First-principles data

The (023) surface of Sc2TiO5 (Cmc21) was studied in DFT (r2SCAN), where its surface energy equals 1.1 J/m².
the tetragonal lanthanum copper antimonide La$_3$Cu$_2$Sb$_4$ (101) surface (I$\bar{4}$2d) was studied in DFT (r2SCAN), where its surface energy equals 0.8 J/m².
Within DFT (r2SCAN), the (100) surface of La3SnN (Pm-3m) is found to have a surface energy of 0.8 J/m².
the tetragonal tantalum rhenium carbide TaReC (110) surface (P4/nmm) was studied in DFT (r2SCAN), where its surface energy equals 2.3 J/m².
Within DFT (r2SCAN), the (100) surface of Mn2Fe3GeSi2 (Cmcm) is found to have a surface energy of 1.6 J/m².
the hexagonal calcium indium nitride CaInN (10$\bar{1}$0) surface (P6$_3$mc) was studied in DFT (r2SCAN), where its surface energy equals 0.7 J/m².
the orthorhombic lithium aluminum arsenide Li$_3$AlAs$_2$ (221) surface (Cmce) was studied in DFT (r2SCAN), where its surface energy equals 0.5 J/m².
The (0001) surface of Hf3Hg4C2 (P-3m1) was studied in DFT (r2SCAN), where its surface energy equals 0.4 J/m².
Within rev-vdW-DF2, the trigonal bismuth indium selenide Bi$_4$InSe$_7$ (0001) surface (P$\bar{3}$m1) is found to have a surface energy of 0.2 J/m².
Within DFT (r2SCAN), the orthorhombic beryllium aluminum fluoride BeAlF$_5$ (101) surface (Pnma) is found to have a surface energy of 0.6 J/m².
Within r²SCAN+rVV10, the monoclinic GdIn$_7$TeSe$_{19}$ (001) surface (P2$_1$) (remark: perhaps lowered by a distortion) is found to have a surface energy of 0.2 J/m².
Within DFT (r2SCAN), the orthorhombic LaY$_3$Hf$_2$Ta$_2$N$_{10}$ (100) surface (Amm2) is found to have a surface energy of 1.3 J/m².
Within DFT (r2SCAN), the tetragonal Ba$_3$Cu$_2$Se$_2$F$_4$ (101) surface (I4/mmm) is found to have a surface energy of 0.5 J/m².
The (0001) surface of Sc8HfB12N2F (P-3m1) was studied in DFT (r2SCAN), where its surface energy equals 0.2 J/m².
the triclinic Ba$_7$Sr$_6$Hg(O$_2$)$_{14}$ (032) surface (P$\bar{1}$) was studied in DFT (r2SCAN), where its surface energy equals 0.3 J/m².
the orthorhombic rubidium potassium lanthanum sulfide RbKLa$_2$S$_4$ (100) surface (Pnma) was studied in r²SCAN+rVV10, where its surface energy equals 0.6 J/m².